Calculated properties

A Rh interstitial in m-HfO2 (charge +2, spin 1/2, about Ci symmetry, nucleus: O with 1 Rh at 2.01 Å and 3 Hf at 2.16 to 2.19 Å, 2.01 Å from the atom with the most spin, mean of 2 alike) was studied in HSE06, where its ¹⁷O A-tensor eigenvalue of smallest magnitude equals -1.45 MHz, its ¹⁷O principal hyperfine coupling constant (middle by magnitude) equals -1.54 MHz, its ¹⁷O principal hyperfine coupling constant (largest in magnitude) equals -3.86 MHz and its core-polarisation term of the isotropic ¹⁷O HFCC equals -0.34 MHz.

Within HSE06, a La–H defect pair (La_Zr–H_i) in HfZrO4 in Pc (polar orthorhombic phase, Hf and Zr in alternate (001) planes, charge +1, spin 1/2, about C1 symmetry, nucleus: O with 1 O at 2.07 Å, 1 Hf at 2.08 Å, 1 Zr at 2.12 Å and 1 La at 2.31 Å, with the most spin) (remark: a lower, rearranged state exists) is found to have a ¹⁷O A-tensor eigenvalue of smallest magnitude of 24.7 MHz, a ¹⁷O principal hyperfine coupling constant (middle by magnitude) of 25.6 MHz, a ¹⁷O principal hyperfine coupling constant (largest in magnitude) of -233 MHz and a core-polarisation term of the isotropic ¹⁷O HFCC of 73.9 MHz.

Within HSE06, a substitutional Co impurity at the Zr site in baddeleyite (ZrO2) (charge -1, spin 2, about C1 symmetry, nucleus: O with 1 Co at 2.01 Å and 2 Zr at 2.03 to 2.04 Å, 2.01 Å from the atom with the most spin) is found to have a ¹⁷O A-tensor eigenvalue of smallest magnitude of -7.71 MHz, a ¹⁷O principal hyperfine coupling constant (middle by magnitude) of -9.64 MHz, a ¹⁷O principal hyperfine coupling constant (largest in magnitude) of -26.4 MHz and a core-polarisation term of the isotropic ¹⁷O HFCC of 5.02 MHz.

Within HSE06, F on O's site next to La on Al's site in alpha-Al2O3 in R-3c (charge 0, spin 1/2, about C1 symmetry, nucleus: O with 4 Al at 1.87 to 2.01 Å, 2.01 Å from the atom with the most spin) (remark: this charge is never the stable one) is found to have a ¹⁷O A-tensor eigenvalue of smallest magnitude of -41.1 MHz, a ¹⁷O principal hyperfine coupling constant (middle by magnitude) of -41.3 MHz, a ¹⁷O principal hyperfine coupling constant (largest in magnitude) of -54.5 MHz and a core-polarisation term of the isotropic ¹⁷O HFCC of 2.54 MHz.